At the DFT-r2SCAN level, Ba$_6$N$_2$AsP in Fm$\bar{3}$m, no. 225 shows a highest zone-center phonon frequency of the computed cell of 376.9 cm⁻¹.
According to r2SCAN+D3(BJ), a 2D sheet of CdCl$_2$ in P$\bar{4}$m2, no. 115 (1-layer) has an ionization energy of 8.3 eV.